Calculated properties

r²SCAN+rVV10 gives the reaction Ti(NMe2)4 → Ti(NMe2)3* + NMe2* (dissociative adsorption) on adsorbate-free Pd(111) (A = 1.05 nm² per surface cell) (remark: crowded by its periodic images; r2SCAN+rVV10's magnetism here may be an artefact; the saddle may be that of another motion) a TS bond length of the Ti–N bond that is cleaved of 3.68 Å and a lower bound on the imaginary vibrational wavenumber of the transition state of 49 cm^-1.